Simulation summary

Ga2Cu3Sc (space group P63/mmc, #194); r2SCAN meta-GGA; absorptive part of the interband relative permittivity at 0.5 eV: 34; absorptive part of the interband relative permittivity at 0.75 eV: 48; absorptive part of the interband relative permittivity at 1 eV: 44; absorptive part of the interband relative permittivity at 1.25 eV: 47; absorptive part of the interband relative permittivity at 1.5 eV: 32; absorptive part of the interband relative permittivity at 2 eV: 19
RhRuMnV (space group F-43m, #216); r2SCAN meta-GGA; absorptive part of the interband relative permittivity at 0.5 eV: 67; absorptive part of the interband relative permittivity at 0.75 eV: 60; absorptive part of the interband relative permittivity at 1 eV: 46; absorptive part of the interband relative permittivity at 1.25 eV: 41; absorptive part of the interband relative permittivity at 1.5 eV: 50; absorptive part of the interband relative permittivity at 2 eV: 44
BiSnSb2 (space group R-3m, #166); r2SCAN+rVV10; absorptive part of the interband relative permittivity at 0.5 eV: 190; absorptive part of the interband relative permittivity at 0.75 eV: 127; absorptive part of the interband relative permittivity at 1 eV: 76; absorptive part of the interband relative permittivity at 1.25 eV: 55; absorptive part of the interband relative permittivity at 1.5 eV: 35; absorptive part of the interband relative permittivity at 2 eV: 12
La6P3TeSe2 (space group C2/m); r2SCAN+rVV10; absorptive part of the interband relative permittivity at 3 eV: 4.8; absorptive part of the interband relative permittivity at 5 eV: 8.3